First-principles data

- Ti2NAs (space group R3m): r²SCAN cell parameter a 3.175 Å, lattice parameter c 17.63 Å, volumetric mass density 5.979 g cm⁻³, mean nearest-neighbour distance 2.243 Å, shortest nearest-neighbor distance 2.104 Å
- TiVO4 (space group I41md): r²SCAN cell parameter a 6.445 Å, lattice parameter c 5.852 Å